First-principles data

At the rigid-ion Morse (force field) level, Nd$_2$CoO$_4$ (Fmmm) (remark: not the ground state) shows a volume of 13.6 Å³/atom.
According to DFT (PBEsol), Ca$_2$Mg$_2$OF$_6$ (Pmmn) (-2% equibiaxial strain in (001)) has a longest distance from O to its first shell of neighbours of 2.211 Å and a strain normal to the (001) plane of 1.392 %.
According to DFT-LDA, ScInN2 (P4/mmm) (+0.5% uniaxial strain along [110]) (remark: without LO-TO splitting) has a highest zone-center phonon frequency of 529 cm-1.
As measured, unstrained Mn2Sb (P4/nmm) has a saturation moment per atom of 0.624 μB. According to DFT (r2SCAN), tetragonal dimanganese antimonide (ε = +3% along [001], all other strain components zero) has a net magnetic moment of 0.00 μB/atom.